At the LDA level, Ti3Te4 in P63/m shows a bulk modulus B_0 of 56 GPa.